First-principles data

Within r2SCAN+rVV10, MgHg2Cd2Te5 (I-4m2) is found to have an electron effective mass m* of 0.08 m₀.
Within r2SCAN, AlGa2PdLa (#119) is found to have an ε′(633 nm) of 0.90 and an Im(ε) at 633 nm of 17.
C8H15NO2 (#2) was studied in r2SCAN+rVV10, where its dE_g/dP equals -7.3 meV/GPa, its theoretical band-gap deformation potential dE_g/d ln V equals 0.12 eV, its theoretical direct-gap volume deformation potential aV equals 0.12 eV and its bulk modulus equals 16.2 GPa.
Within r2SCAN, Rh2USi2 (#139) is found to have a per-atom electron population of the occupied Si(3p) states of 2.6 and a centroid of the occupied Si 3p PDOS (EF = 0) of -4.06 eV.
ThPbTe3 (#11) was studied in r2SCAN+rVV10 shifted to the HSE06 gap, where its refractive index n for 589 nm light polarised at 30° to the c axis equals 4.51, its index of refraction at 51° to the a-axis for a wavelength of 589 nm equals 4.86 and its n (E ∥ b, λ = 589 nm) equals 4.90.
Within r2SCAN, AlMg5Sc6 (#65) is found to have a shortest Sc–Al bond length of 2.99 Å and a shortest Sc–Mg bond length of 3.05 Å.
Within HSE06, SnInAu (#131) is found to have a theoretical band-gap energy of 0.00 eV.
Within r2SCAN+U shifted to the HSE06 gap, AgNiRhF6 (P42nm) is found to have a n(0) of 1.82, an optical dielectric constant of 3.30, a n at 589 nm of 1.93, a long-wavelength Δn of 0.029, a refractive-index anisotropy at 589 nm of 0.071 and an Abbe coefficient of 6.0.
Within r2SCAN, Pd2MgP (#62) is found to have an avg. Bader charge (Mg) of 1.64 e, an avg. Bader charge (Pd) of -0.54 e and an avg. Bader charge (P) of -0.56 e.
Within r2SCAN+U+rVV10, TlCuSO5H (#11) is found to have an EFG tensor eigenvalue Vzz for Tl of -15.7 ×10²¹ V/m², an asymmetry parameter of the electric field gradient at Tl of 0.21, an EFG tensor eigenvalue Vzz for Cu of -16.4 ×10²¹ V/m², an asymmetry parameter of the electric field gradient at Cu of 0.68, an abs(CQ) for Cu of 87.3 MHz and a highest NQR transition frequency for Cu of 46.9 MHz.
Within r2SCAN+rVV10, ordered Cs3AuI1.5Br0.5 (#12) is found to have a per-atom electron population of the occupied Cs(5p) states of 6.0, a Cs 5p-band center vs. VBM (occupied states) of -7.29 eV, a per-atom electron population of the occupied Au(5d) states of 10, an Au 5d-band center vs. VBM (occupied states) of -1.05 eV, a per-atom electron population of the occupied I(5p) states of 5.7 and an I 5p-band center vs. VBM (occupied states) of -0.78 eV.
Within r2SCAN, AlCu2Y2 (#71) is found to have a m(Y) of 0.08 μ_B.
Within r2SCAN+rVV10, VSrTlS4 (#11) is found to have a DOS effective mass md* of the conduction band of 1.7 m₀, an electron effective density of states (Nc) at 300 K of 5.8e+19 per cm³, an energy separation between the two lowest conduction bands of 0.14 eV, an effective mass of a hole (m*h) of 1.2 m₀, a mh* (DOS) of 2.9 m₀ and a Nv at 300 K of 1.2e+20 per cm³.
Within r2SCAN+U, Cs2SrCo3F12 (C2/m) is found to have an energy offset ΔE to the next same-spin valence band of 0.19 eV and an energy separation between the spin-up and spin-down valence-band maxima of 0.80 eV.
AuAg2TlBr6 (#1) was studied in r2SCAN+rVV10, where its EFG tensor eigenvalue Vzz for Tl equals 9.46 ×10²¹ V/m² and its asymmetry parameter of the electric field gradient at Tl equals 0.81.
Within r2SCAN+rVV10, RbLa2Br7 (Cmmm) is found to have a DOS effective mass md* of the conduction band of 36 m₀, an electron effective density of states (Nc) at 300 K of 5.4e+21 per cm³, an energy separation between the two lowest conduction bands of 0.00 eV, an effective mass of a hole (m*h) of 1.0 m₀, a mh* (DOS) of 2.8 m₀ and a Nv at 300 K of 1.2e+20 per cm³.